Crystal & Space group & Functional & Result \\
\hline
monoclinic MgAg8In2 & C2/m & r²SCAN & imaginary part of the interband dielectric function at 3 eV 5.9; imaginary part of the interband dielectric function at 5 eV 2.9 \\
tetragonal RuOF & P4_12_12 & r²SCAN & imaginary part of the interband dielectric function at 3 eV 6.6; imaginary part of the interband dielectric function at 5 eV 2.8 \\
cubic Cu6AmO8Cl & Fm-3m & r²SCAN+U & imaginary part of the interband dielectric function at 0.5 eV 9.5; imaginary part of the interband dielectric function at 0.75 eV 5.8; imaginary part of the interband dielectric function at 1 eV 2.1; imaginary part of the interband dielectric function at 1.25 eV 0.75; imaginary part of the interband dielectric function at 1.5 eV 0.67; imaginary part of the interband dielectric function at 2 eV 3.4 \\
tetragonal TaNbSe & P4/nmm & r²SCAN+rVV10 & imaginary part of the interband dielectric function at 3 eV 12; imaginary part of the interband dielectric function at 5 eV 11 \\
tetragonal Ti4Ru5Ge & P4/mmm & r²SCAN & imaginary part of the interband dielectric function at 3 eV 33; imaginary part of the interband dielectric function at 5 eV 14 \\
tetragonal ordered Hf0.5Ti1.5Rh & P4mm & r²SCAN & imaginary part of the interband dielectric function at 0.5 eV 58; imaginary part of the interband dielectric function at 0.75 eV 66; imaginary part of the interband dielectric function at 1 eV 38; imaginary part of the interband dielectric function at 1.25 eV 33; imaginary part of the interband dielectric function at 1.5 eV 28; imaginary part of the interband dielectric function at 2 eV 33 \\
orthorhombic HfZrRhCu & Amm2 & r²SCAN & imaginary part of the interband dielectric function at 0.5 eV 93; imaginary part of the interband dielectric function at 0.75 eV 60; imaginary part of the interband dielectric function at 1 eV 41; imaginary part of the interband dielectric function at 1.25 eV 37; imaginary part of the interband dielectric function at 1.5 eV 28; imaginary part of the interband dielectric function at 2 eV 17 \\
cubic Ba4ZnNb3O12 & Im-3m & r²SCAN & imaginary part of the interband dielectric function at 3 eV 0.10; imaginary part of the interband dielectric function at 5 eV 5.0 \\
PrCu2Si2 & I4/mmm & r²SCAN & imaginary part of the interband dielectric function at 3 eV 13; imaginary part of the interband dielectric function at 5 eV 9.4 \\
tetragonal Hf2Ta2Ir & I4/mmm & r²SCAN & imaginary part of the interband dielectric function at 0.5 eV 76; imaginary part of the interband dielectric function at 0.75 eV 69; imaginary part of the interband dielectric function at 1 eV 51; imaginary part of the interband dielectric function at 1.25 eV 32; imaginary part of the interband dielectric function at 1.5 eV 20; imaginary part of the interband dielectric function at 2 eV 20 \\
Sr2Al2Si & C2/m & r²SCAN & imaginary part of the interband dielectric function at 3 eV 12; imaginary part of the interband dielectric function at 5 eV 5.2 \\
Y2Ni7Zn3 & P2/m & r²SCAN & imaginary part of the interband dielectric function at 0.5 eV 125; imaginary part of the interband dielectric function at 0.75 eV 56; imaginary part of the interband dielectric function at 1 eV 41; imaginary part of the interband dielectric function at 1.25 eV 30; imaginary part of the interband dielectric function at 1.5 eV 24; imaginary part of the interband dielectric function at 2 eV 20 \\
Ag3Au2Ga3 & Cmcm & r²SCAN & imaginary part of the interband dielectric function at 3 eV 9.5; imaginary part of the interband dielectric function at 5 eV 4.4 \\
PdCuAu2 & P4/mmm & r²SCAN & imaginary part of the interband dielectric function at 3 eV 9.3; imaginary part of the interband dielectric function at 5 eV 5.0 \\
FeCo3 & Pm-3m & r²SCAN & imaginary part of the interband dielectric function at 3 eV 14; imaginary part of the interband dielectric function at 5 eV 4.6 \\
Mg8RhIn5 & I-4 & r²SCAN & imaginary part of the interband dielectric function at 3 eV 7.3; imaginary part of the interband dielectric function at 5 eV 1.8 \\